formula, space group, method, V/N [Å3/atom]
Ti3Mo3CN2, P31m, PET-OMat-S (machine-learned potential), 12.4